DFT results

With band alignment (HSE06, as a correction to r2SCAN+rVV10), we obtain for the (0001) surface of BiScTeO6 [P-31c] (against: Si) a CBO with respect to Si (HSE06) of 1.82 eV, an energy barrier for hole transfer from silicon calculated with the HSE06 hybrid functional of 0.54 eV and a minimum band offset relative to silicon (HSE06) of 0.54 eV.
Calculations on the (110) ordered Mg0.25Zn0.75O surface [Pmn2_1, no. 31] with r²SCAN yield a surface formation energy of 1.19 J m-2.
With r²SCAN, we obtain for the (100) Fe7Al12 surface [P-1, no. 2] a surface formation energy of 1.68 J m-2.
Calculations on an Ag_Cd center in Cd2Zn2TeSe3 [C2, no. 5] with the study of a defect in DD-RSH-CAM (with r2SCAN+rVV10's lattice and size correction) yield a defect acceptor ionization energy EA − EV from DD-RSH-CAM of 0.57 eV and a deepest defect level from the nearest band edge (DD-RSH-CAM) of 0.57 eV.